Simulation summary

the study of doping limits (r2SCAN, against HSE06's band edges) gives silver gallium telluride (I-42d) an EC − EF at the n-type doping limit of 0.31 eV, a p-type doping limit above the VBM of -0.31 eV and a minimum of the electron and hole doping limits of -0.31 eV.
the study of doping limits (r2SCAN+rVV10, against HSE06's band edges) predicts that KAg3TiSe4 (P-43m) has an EC − EF at the n-type doping limit of 1.12 eV.